Calculated properties

| compound | space group | case | method | ionization energy [eV] |
|---|---|---|---|---|
| Rb2AgNbS4 | Fddd | (010) surface, 16.9 Å film | PBEsol | 4.87 |